Simulation summary

Si substituting for P (site 2 of 2) in Al7P2As3Sb2 in R3m (1 in 8) was studied in HSE06, where its calculated widest gap near the Fermi level equals 0.926 eV and its calculated gap between filled and empty levels equals 0.000 eV.

Fe substituting for Ge in Mn2Ge in P63/mmc (1 in 12) was studied in PBEsol, where its density of states within about 0.4 eV of the Fermi level equals 1.009 states/eV per atom, its spin polarisation near the Fermi level equals -1.79 %, its net spin moment of the cell equals 47.45 μB and its largest spin moment on one atom equals 2.080 μB.

A (010) slab of In2Ni2Ca in C2/m (t_film = 6.0 Å) was studied in HSE06, where its calculated band gap equals 0.00 eV.

A (100) slab of In2Pd4Ca in P42/mnm (t_film = 11.7 Å) was studied in HSE06, where its density of states within about 0.2 eV of the Fermi level equals 0.322 states/eV per atom.

Within mBEEF, a neutral Au vacancy (12-fold site) in Mg8Au3Bi2 in Cmmm (26-atom cell, from the pure elements) (remark: doubtful: it includes the strain energy of another functional's geometry) is found to have a formation energy of 1.28 eV.

Ag at the Pd position (Ag_Pd) in PdSc2 in Fd-3m (1 out of 8) was studied in LDA (remark: doubtful), where its net spin moment of the cell equals 0.018 μB and its largest spin moment on one atom equals 0.002 μB.

La at the Sc position (La_Sc) (7-fold site) in Ir3Sc4 in R-3m (1 out of 16) was studied in HSE06, where its density of states within about 0.4 eV of the Fermi level equals 0.422 states/eV per atom.

Within HSE06, Ga substituting for Al (next to 6 Al, 3 Co, 4 Ir and 1 Rh) in Ir2RhCoAl4 in R-3m (1 in 16) is found to have a density of states within about 0.4 eV of the Fermi level of 0.263 states/eV per atom.

MnNa2TeO6 in R3 was studied in r²SCAN, where its lattice constant a equals 5.109 Å and its lattice constant c equals 15.85 Å.

Within r2SCAN+rVV10, an atomically thin sheet of SnPbS2 in P21/c (1 monolayer) is found to have a calculated smallest direct gap of 2.044 eV.

Within r2SCAN+rVV10, a neutral vacant La site (Va_La) (14-fold site) in SnGa2La5 in I4/mcm (calculated in a cell of 32 atoms) is found to have a density of states within about 0.4 eV of the Fermi level of 0.998 states/eV per atom.

Within PET-OMat-S+D3(BJ) (machine-learned potential), BiSc2SbTe6 in Pm is found to have a volume of 30.3 Å³ per atom.

A (101) slab of Zn3Zr2Hf in P4/mmm (t_film = 12.4 Å) was studied in PBEsol, where its density of states within about 0.2 eV of the Fermi level equals 0.847 states/eV per atom.

Pb at the Al position (Pb_Al) in chalcopyrite AlAgSe2 (1 out of 10) was studied in r2SCAN+rVV10, where its net spin moment of the cell equals 0.998 μB and its largest spin moment on one atom equals 0.121 μB.

The (110) surface of AuSb in Fm-3m (4.0 Å film) was studied in PET-MAD-S 1.6 (machine-learned potential), where its surface energy equals 0.65 J/m².

Within r²SCAN, MnCr2V in F-43m (remark: doubtful) is found to have a magnetic moment of 0.01 μB per atom.

Si at the Te position (Si_Te) in Sb2Se2Te in R3m (1 out of 7) was studied in r2SCAN+rVV10, where its substitution energy equals 1.98 eV.

Within HSE06, a (11-20) slab of Ti4C2SbP in P-6m2 (t_film = 4.8 Å) is found to have a calculated band gap of 0.00 eV.

Within PBEsol, a (100) slab of Co2ThP2 in P4/nmm (t_film = 6.0 Å) is found to have a magnetic moment of 0.00 μB per atom.

Within r²SCAN, In3Au in Fm-3m is found to have a density of states within about 0.4 eV of the Fermi level of 0.408 states/eV per atom.

A (010) surface slab of CuPdSr3 (thickness ≈ 8 Å, indices referred to the ordered cell, Ba substituted for the outermost Sr) was studied in MS-PBEl, where its density of states within about 0.2 eV of the Fermi level equals 0.757 states/eV per atom.

Pt2Sn2TiSe10 in C2/m was studied in rev-vdW-DF2 (remark: doubtful: it includes the strain energy of another functional's geometry), where its formation energy equals -0.47 eV per atom.

Within r²SCAN, Cu at the Cr position (Cu_Cr) in CuAl2-type Cr2B (1 out of 16) is found to have a substitution energy of 1.24 eV.

Within HISS+SOC, a (010) slab of Zn3Mg2S4Se in Cm (t_film = 3.9 Å) is found to have an electron affinity of 2.80 eV.

Sr2NiCuP2 in P-6m2 was studied in BEEF-vdW, where its density of states within about 0.4 eV of the Fermi level equals 0.425 states/eV per atom.

A (10-10) slab of Ni3Mo in P63/mmc (t_film = 13.0 Å) was studied in PBEsol, where its work function equals 4.71 eV.

Within optB88-vdW, the (110) surface of ZrV4Ru5 in P4/mmm (4.2 Å film) is found to have a work function of 4.22 eV.

Within HSE06, a (010) slab of LaRb2CsF6 in C2/m (t_film = 10.5 Å) is found to have an ionization energy of 8.38 eV.

Within PBEsol, a neutral vacant Rh site (Va_Rh) (site 3 of 3) in AlRh4La2Ge3 in P-4m2 (30-site supercell, all Δμ = 0 relative to the elemental phases) is found to have a formation energy of 1.65 eV.

Within PET-OMat-S (machine-learned potential), TiVRuSi2 in Pmc21 is found to have an elastic Debye temperature of 568.0 K.

Au at the Ti position (Au_Ti) in B2 CoTi in Pm-3m (1 out of 16) was studied in PBEsol, where its density of states within about 0.4 eV of the Fermi level equals 1.038 states/eV per atom, its spin polarisation near the Fermi level equals 9.74 %, its net spin moment of the cell equals 6.796 μB and its largest spin moment on one atom equals 0.686 μB.

Within PBEsol, Pt2RhRu3 in P3m1 is found to have a density of states within about 0.4 eV of the Fermi level of 1.061 states/eV per atom.